Simulation summary

* amorphous multicomponent oxide with In, Ga and Zn cations in a mole ratio of 3:1:2, O atom (bonded to 1 Ga and 2 Zn; 3.04 Å from the defect) at an O vacancy (charge +2; the missing O was bonded to 3 In and 1 Ga; nearest metals Ga at 2.2 Å, In at 2.3 Å, In at 2.4 Å, In at 2.5 Å and Zn at 3.2 Å): LAK on r²SCAN geometries (remark: such values missed their lab check; a learned potential made the glass) quadrupole coupling C_Q of ¹⁷O 4.65 MHz
* bare W(100) slab, one impact of a neutral 15 eV He atom, incidence along the surface normal, impact parameters of 1.86 Å and 1.99 Å with respect to two first-layer W atoms, surface temperature 0 K, depth counted downward from the top host atom: r²SCAN molecular dynamics (remark: one trajectory, not a mean) distance from the projectile to its nearest atom (at 17.4 fs) 1.35 Å, distance from the projectile to its nearest atom (at 20.8 fs) 1.37 Å, distance from the projectile to its nearest atom (at 22.8 fs) 1.15 Å, distance from the projectile to its nearest atom (at 30.5 fs) 1.30 Å, distance from the projectile to its nearest atom (at 41.7 fs) 1.97 Å, distance from the projectile to its nearest atom (at 50.5 fs) 2.24 Å